Computed values

- MgO8Cl2 in P21/c, #14, F_O center (site 4 of 4), 1-in-32 replacement: WC calculated widest gap in the density of states around E_F 4.288 eV, calculated HOMO-LUMO gap 0.849 eV